We ran DFT-r2SCAN on tetragonal Mg₈Al in I4/mmm, no. 139 and found that its average volume per atom is 21.8 Å^3/atom.